DFT results

Within r2SCAN+rVV10 with HSE06 band edges, a Li3NbO4 (100)/KErS2 (10-14) heterostructure (remark: 4f levels left out) is found to have a valence offset (film less substrate) of -2.57 eV and a conduction offset (film less substrate) of -0.288 eV.

Within HSE06 + SOC, Ge0.875Sn0.125/Ge0.90625Sn0.09375 on Si0.5Ge0.5(001) is found to have an electron barrier from the first layer into the second of 0.0374 eV, a hole barrier from the first layer into the second of 0.0539 eV and a calculated second layer's gap of 0.385 eV.

Within r²SCAN, Al3Ca in contact with amorphous ZrO2 (remark: a learned potential made the glass; this method failed a lab check: effective work function on HfO₂) is found to have an effective work function of 3.56 eV.

Within r2SCAN+rVV10, a FePt (001)/InGaSb2 (001) [zincblende (100)] junction is found to have a shortest distance across of 2.54 Å and an interface dipole of 0.786 eV.

Within r2SCAN+rVV10, Pnma YScO3(001) on Fd-3m MgAl2O4(110) is found to have a work of separation of 2.63 J/m², a shortest distance across of 1.77 Å and an interface dipole of -0.766 eV.

Within r2SCAN+rVV10, a Pt3Te4 (0001)/NaLuS2 (0001) junction is found to have a shortest distance across of 3.24 Å and an interface dipole of 1.58 eV.

a Mg (0001)/rhombohedral LaAlO3 (10-14) junction, lattice match 3 was studied in r2SCAN+rVV10 (remark: this method failed a lab check: work of separation), where its work of separation equals 0.946 J/m².

Within r2SCAN+rVV10 with HSE06 band edges, an YN (100)/SnO2 (100) heterostructure, lattice match 2 is found to have a valence offset (film less substrate) of 2.81 eV and a conduction offset (film less substrate) of 1.02 eV.

Ag/BeTe (001) was studied in r2SCAN with HSE06 band edges (remark: this method failed a lab check: a barrier's change between two contacts on one III–V crystal; this method failed a lab check: a barrier's change between two nitrides or other such compounds on Si or Ge), where its electron barrier equals 1.95 eV and its hole barrier equals 0.455 eV.

Within r2SCAN+rVV10, a Bi2Se3 (0001)/cubic ZrO2 (111) junction is found to have a work of separation of 0.291 J/m², a shortest distance across of 3.11 Å and an interface dipole of -0.0944 eV.

an AlInP2 (100) [zincblende (110)]/orthorhombic SrZrO3 (001) junction was studied in r2SCAN+rVV10, where its work of separation equals 1.90 J/m², its shortest distance across equals 1.78 Å and its interface dipole equals 2.23 eV.

Within r2SCAN+rVV10 with HSE06 band edges, a BeSiN2 (100)/CaO (100) heterostructure, lattice match 2 is found to have a valence offset (film less substrate) of 0.119 eV and a conduction offset (film less substrate) of 1.31 eV.

Within r2SCAN+rVV10 with HSE06 band edges, a TiAl (110)/t-ZrO2 (001) Schottky contact (remark: this method failed a lab check: a barrier's change between two metals on one substrate) is found to have an electron barrier of 0.952 eV and a hole barrier of 4.74 eV.

Within r2SCAN+rVV10, an Al (110)/Rb2O (110) junction, lattice match 3 (remark: this method failed a lab check: work of separation) is found to have a work of separation of 1.49 J/m².

a Bi2Sn2O7 (110)/cubic LaAlO3 (110) junction was studied in r2SCAN+rVV10, where its work of separation equals 1.25 J/m², its shortest distance across equals 1.87 Å and its interface dipole equals -0.889 eV.

Within r2SCAN+rVV10, P-3m1 HfTe2(0001) on P-62m CaAgAs(0001) (remark: this method failed a lab check: work of separation) is found to have a work of separation of 0.609 J/m².